First-principles data

cyclo-C(CH2CH3)CH(O)CHCHCHCH_ads at the Ru(10-11) surface was studied in RPBE//rev-vdW-DF2 (remark: the same calculation in rev-vdW-DF2 missed its lab check), where its formation energy referenced to gas-phase CH4, H2O and H2 equals 8.79 eV.

the CoSi2(001)/Pca2_1-Hf0.5Zr0.5O2(001)/CoSi2(001) junction in short circuit with Si termination of both electrodes (thickness 12 cation planes, ordered alloy, CoSi2 (fluorite structure) strained to the film, abrupt single-domain model, P relative to cubic fluorite) was studied in RPBE on r2SCAN+rVV10 geometries (remark: the same calculation in HSE06 missed its lab check; the electrode is strained by up to 5.1%), where its electron SBH at the interface on the tail side of the polarization vector equals 1.37 eV, its Φn (P pointing toward the interface) equals 1.35 eV, its φBp at the interface where P points from the electrode into the film equals 2.76 eV and its hole barrier height for polarization directed toward the interface equals 2.78 eV.

Within RPBE//rev-vdW-DF2, scission of surface-bound CHNH2 into surface-bound NH2 and CH on the Al/Sc termination of Al3Sc(111) (remark: not checked against measurements) is found to have a ΔE_rxn (species adsorbed separately) of -0.28 eV.

Within vdW-DF2, InCl3 adsorbed on the clean Ir(111) surface (adsorbed without dissociation, 0.98/nm²) (remark: the same calculation in r2SCAN+rVV10 missed its lab check; counts from the monomer, though the vapour can be largely dimers; at best metastable, as a reacted form is lower in r2SCAN+rVV10) is found to have an electronic adsorption energy ΔE_ads, exothermic negative of -1.94 eV.

Within PBEsol ΔSCF on HSE06 geometries, a Si atom (bonded to 1 O at 1.67 Å, 1 C at 1.86 Å and 2 Si at 2.31 to 2.33 Å; bonded to the added C; 0.7 Å into the Si from the Si/SiO2 interface at the channel's upper face) at a Si dangling bond (backed by two Si and one O) with added CH3 (charge 0; 0.2 Å into the amorphous SiO2 from the Si/SiO2 interface at the channel's upper face) in a stack of HfO2/SiO2 on a (001)-oriented silicon substrate (remark: atoms' shifts narrowly missed their lab check; one small model of the interface; the frozen core made Si's shifts 12% too large in test molecules) is found to have a silicon 2p core-electron binding energy relative to its average inside the Si with the defect absent of 0.80 eV, a Si 2p ΔBE (initial-state part, ref. mean BE inside the Si without the defect) of 0.22 eV and a final-state relaxation part of the Si 2p chemical shift vs. the average line inside defect-free silicon of 0.58 eV.

Within B2GP-PLYP-D3(BJ)//ωB97X-D3(BJ), the gas-phase dissociation AlCl(OSiMe3) → AlCl + OSiMe3 (remark: not checked against measurements) is found to have a bond dissociation energy D_0 of 3.80 eV.

interstitial O in amorphous Ga-Zn oxide (Ga:Zn = 1:5) (at a site where it rests at charge 0 as a peroxide ion, with O bonded to Ga at 1.94 Å, Zn at 2.05 Å, Zn at 2.23 Å, and O bonded to Zn at 1.97 Å, Zn at 2.14 Å) was studied in DFT (r2SCAN) (remark: a learned potential made the glass; not checked against measurements, and a related check on crystals missed; the RPA puts such levels lower in energy; one site in one model), where its (0/−2) CTL below the CBM equals 0.94 eV.

the gas-phase dissociative electron attachment e⁻ + Mo(iPrCp)H2 → Mo(iPrCp)H⁻ + H was studied in PBE0-D3(BJ)//ωB97X-D3(BJ) (remark: not checked against measurements; a ground state's spin is unsure), where its thermochemical threshold Eth(0 K) equals 1.90 eV.

the gas-phase reaction CH3NCHC(CH2)OH → CH2NCHC(CH2)OH + H was studied in ωB97M(2)//PBE0-D3(BJ) (remark: not checked against measurements), where its enthalpy of reaction at 298 K equals 358.1 kJ/mol.

Within hybrid DFT (HSE06), substrate-free 1L 2H-WS2 with one Ag adatom (remark: not checked against measurements) is found to have a binding energy of the free neutral atom to the sheet (positive if bound) of 0.23 eV.

Within LAK on r2SCAN geometries, a Zn atom (neighbours O at 1.89, 1.92 and 2.11 Å; nearest metal Ga at 3.00 Å; 2.21 Å from the defect) at an O vacancy holding one H (charge 0; as H on metal; the missing O was bonded to 2 Ga and 1 Zn; nearest metals Ga at 1.7 Å, Ga at 2.0 Å, Zn at 2.2 Å, Ga at 3.3 Å and Ga at 3.3 Å) in In-Ga-Zn oxide (amorphous, 1:4:1 metal atomic ratio) (remark: not checked against measurements; a learned potential made the glass; it may ionize in a larger cell; the isotropic part lacks core polarization; this form is never the stable one in HSE06) is found to have a ⁶⁷Zn Fermi contact coupling constant of 68.1 MHz, a ⁶⁷Zn hyperfine principal value (smallest in magnitude) of 62.0 MHz, a zinc-67 principal hyperfine parameter A of intermediate magnitude of 66.9 MHz and a principal ⁶⁷Zn hyperfine coupling constant of largest magnitude of 75.4 MHz.

layered hexagonal AlN (layers constrained to be planar) doped with 12.5% Zn on the cation sublattice and charge-compensated by 4.17% vacancies on the N sublattice (σ = 0, single SQS configuration, Al42Zn6N46) was studied in DFT (LDA) (remark: not checked against measurements), where its lattice constant a equals 3.301 Å and its c lattice parameter equals 4.132 Å.

Within HSE06 on r2SCAN geometries, an O atom (bonded to 3 Ga at 1.88 to 1.92 Å) in amorphous Ga-Zn oxide (Ga:Zn = 5:1) (defect-free, quenched sample 1) (remark: such values missed their lab check; a learned potential made the glass) is found to have an oxygen-17 quadrupolar coupling C_Q of 5.73 MHz.

Within rev-vdW-DF2, Cu(acac)2 adsorbed on Al-terminated θ-CuAl2(001) precovered with 5.5 C2H5 per nm² (1.83 nm² cell, acac: acetylacetonate) (remark: a rough estimate, and no saddle) is found to have an energy for the molecule to squeeze through the adlayer, with the gas-phase molecule as zero of 0.35 eV.

the reaction Mo(NH2)Cl4* + H* → Mo(NH2)Cl3* + HCl* on Mo/N-terminated β-Mo2N(001) was studied in r2SCAN+rVV10//rev-vdW-DF2 (remark: this method puts whole depositions too far uphill; may include the slab's own magnetism), where its ΔE_rxn (species adsorbed separately) equals 1.35 eV.

The reaction Al(acac)3* → Al vacancy + Al(acac)3(g) at a top Al atom (originally bonded to 2 O and 2 F) on amorphous-phase Al2O3, θ(F) = 7.2 nm⁻² (surface unit cell of 1.11 nm²) was studied in ωB97M-V//r2SCAN+rVV10 (remark: not checked against measurements; a state may be metastable; crowded by its periodic images; one patch of a glass that a learned potential made; the surface is metastable, as it has a lower form), where its energy change on desorption of the etch product equals 2.41 eV.